Simulation summary

crystal, system, method, remark, Gibbs free energy of activation ΔG‡ at 25 °C for the greatest climb from the reactants or any previously reached minimum [kJ mol⁻¹]
reaction of HF with GeH(SiH3)F–SiH3 (model compound for SiGe) that cleaves the Ge–Si linkage in aqueous solution, "extra explicit waters: 3, etchant: 1 M, mechanism: direct (no adduct), path: alternative to the lowest found", ωB97M-V/C-PCM//B3LYP-D4, this method missed its lab check; ωB97M-V's barriers for Ge and SiGe are far above those from measured etch rates, 170.8